Computed values

r2SCAN on HSE06 geometries run on low quartz (SiO2), C_O defect, charge 0, spin 1, about C1 symmetry, nucleus: Si with 3 O at 1.61 to 1.62 Å and 1 C at 1.79 Å, 1.79 Å from the atom with the most spin, the lower in isotropic coupling's size of 2 such finished: local spin population from Voronoi analysis = 0.035 electrons
vdW-DF2 run on methanol vapor adsorbed on unpassivated Rh(111), molecular adsorption, coverage 1.01 nm⁻² finished: min. d(O–Rh), adsorbate O to surface Rh = 2.36 Å